DFT results

formula, symmetry, case, theory, result
chalcopyrite-type N2NaP, -, "(001) biaxial strain, ε = +1.5%", PBEsol, E(ε) − E(0) 3.080 meV atom⁻¹; average of the two in-plane principal stresses (tension taken as positive) 3.080 GPa
tetragonal Cu2LuSi2, I4/mmm, -, r2SCAN, "electronic density of states near the Fermi level (within about 0.2 eV) 0.188 states/eV per atom; direction-averaged Drude plasma frequency 4.840 eV; bare in-plane plasma frequency ω_p,ab 5.015 eV; c-axis Drude plasma frequency 4.470 eV; ⟨ρλ⟩ (orientational average) 18.45 10⁻¹⁶ Ω m²; ρλ perpendicular to the c-axis 18.29 10⁻¹⁶ Ω m²"
double perovskite F6InNaRb2, -, -, PBEsol, bulk modulus B 42 GPa
trigonal CaCd2P2, P-3m1, at the lattice parameters of CaZn2P2, HSE06@PBE, calculated minimum direct energy gap 1.849 eV